First-principles data

- pristine rhodium (111) substrate, surface Rh atom (bonded to 9 Rh, and to Si of the adsorbate; 0.1 Å above the adsorbate-free surface's top heavy atom; one of 3 alike) beside the adsorbed product of the step SiMe3* → SiMe2* + Me* (earlier: SiMe3(NMe2) dissociates at its bond to NMe2), adsorption density 1.01 nm⁻²: r²SCAN ΔSCF on r²SCAN+rVV10 geometries (remark: its lab check passed, but had no case like this; the product may have lower forms) Rh 3d5/2 BE (vs. E_F, one-point calibration to experiment) 306.96 eV, Rh 3d5/2 CLS relative to the substrate component -0.26 eV, initial-state contribution to the Rh 3d5/2 core-level shift relative to the substrate peak -0.48 eV, final-state term of ΔE_B(Rh 3d5/2) relative to the substrate peak 0.22 eV